DFT results

Task: estimate the MACE-MPA-0 (machine-learned potential) result for Na2AgAuSe2 in P-6m2.
Answer: C44 6.12 GPa, Poisson's ratio ν_H in the Hill approximation 0.393, polycrystalline longitudinal elastic wave velocity v_l 2.737 km s⁻¹, polycrystalline shear wave velocity 1.149 km s⁻¹ and θ_D from the mean sound velocity 133.6 K